Calculated properties

r2SCAN with HSE06 band edges gives a Dy-for-Mg substitution (DyMg) in T2-MgAl₂C₂ (space group P-3m1) (remark: further charges may be stable) an unpaired electron count excluding 4f shells at charge +1 of 0.00 and an unpaired electron count excluding 4f shells at charge 0 of 1. r2SCAN with HSE06 band edges predicts that a Gd-for-Na substitution (GdNa) in Na₃BP₂ (space group P2₁/c) (4e Wyckoff site, (x, y, z) = (0.24, 0.07, 0.98)) has an unpaired electron count excluding 4f shells at charge +2 of 0.00, an unpaired electron count excluding 4f shells at charge +1 of 1 and an unpaired electron count excluding 4f shells at charge -1 of 1. r2SCAN with HSE06 band edges gives Zr on Sm's site in Sm2O2(CN2) (space group P-3m1) an unpaired electron count excluding 4f shells at charge +1 of 0.00, an unpaired electron count excluding 4f shells at charge 0 of 1 and an unpaired electron count excluding 4f shells at charge -1 of 0.00. r2SCAN with HSE06 band edges predicts that a Nd-for-Zn substitution (NdZn) in ZnZrNb₂O₈ (space group P2) (remark: further charges may be stable) has an unpaired electron count excluding 4f shells at charge +1 of 0.00 and an unpaired electron count excluding 4f shells at charge 0 of 1.